Computed values

C_O+F near the a-SiO2/a-InGaZnO4 interface (model 2), 1.9 Å into the amorphous InGaZnO4 from interface 1 by HSE06 (remark: one site in one model; includes a wider rearrangement of the stack; an unsure charge correction; its depth differs with its charge; not checked against measurements) -> reaction energy for defect passivation using F2 molecules as source or sink of atoms, Fermi level at the middle of the amorphous InGaZnO4 band gap (exothermic negative) -2.39 eV, passivation reaction energy with HF as source and 1/2 H2 as by-product, E_F at mid-gap of amorphous InGaZnO4 (negative if exothermic) 0.51 eV
F-decorated V_N near the interface between SiO2 and the polar GaN surfaces, 3.9 Å into the GaN from interface 1, the Ga face, (0001), of GaN against SiO2 by HISS (remark: one site in one model; not checked against measurements) -> final-minus-initial energy of the passivation reaction, exchanging atoms with molecular F2, at E_F = E_v + E_g/2 of GaN -4.67 eV, passivation reaction energy (negative if exothermic) from HF, releasing 1/2 H2, Fermi level at mid-gap of GaN -1.63 eV